Compound	Symmetry	System	Method	Remark	Result
CoCrRhSe4	Cm	spins 120° spiral	PBEsol	-	max. atomic spin moment ms 2.425 μ_B; ΔE relative to the FM-initialised state 12.93 meV per Cr atom
Cm3CdO4	R-3m	-	r2SCAN	-	max. atomic spin moment ms 6.502 μ_B
NiTe2O6F2	P-3	-	r²SCAN+rVV10	-	max. atomic spin moment ms 1.622 μ_B
MgNi2O4	I41/a	spins alternating (110) planes	PBEsol	-	max. atomic spin moment ms 0.716 μ_B; total energy relative to the FM-initialised calculation 17.86 meV per Ni atom
Mg2VO3	Immm	-	TASK	-	max. atomic spin moment ms 2.664 μ_B
Fe4O5	I4/m	-	HSE06	-	max. atomic spin moment ms 3.992 μ_B
K2LiCrH6	P-3m1	-	HSE06	-	max. atomic spin moment ms 2.978 μ_B
Cs2ReF2I4	I4/mmm	-	r2SCAN	-	max. atomic spin moment ms 2.546 μ_B
FeSi4O4	Cmmm	-	HSE06	-	max. atomic spin moment ms 2.642 μ_B
Rb2TlTb3S6	C2/m	-	HISS	-	max. atomic spin moment ms 5.986 μ_B
α-O	C2/m	+1% uniaxial strain along [010]	rev-vdW-DF2	-	max. atomic spin moment ms 0.808 μ_B
OsS2Cl12	C2/m	on the lattice of OsS2Br12	HISS	doubtful: the result may have an error that comes from the set-up or the analysis	max. atomic spin moment ms 1.491 μ_B